Calculated properties

hexagonal AlYMg [P6₃/mmc, No. 194], (101̄0) slab, 4.4 Å thick film | GGA-PBEsol | work function φ 3.1 eV
tetragonal Zn₂IrMg [I4/mmm, No. 139], (1 0 0) slab, 5.7 Å thick film | LDA | work function φ 4.2 eV